Calculated properties

r2SCAN run on beta-Mo2HfO8 (C2/c) finished: ε_STH − ε_VBM = 1.73 eV, EST(h⁺) = 0.54 eV, depth of the self-trapped hole level on O = 1.73 eV
r²SCAN+rVV10 run on Zn2Cd2TeSe3 (C2), (30-1) surface finished: VBM depth below vacuum = 5.8 eV
r2SCAN run on MgCaGeO4 olivine, neutral O vacancy, O-rich conditions finished: ΔEf = 4.1 eV
r2SCAN run on AgCaAsO4 (Cmcm) finished: formation energy per atom = -1.8 eV/atom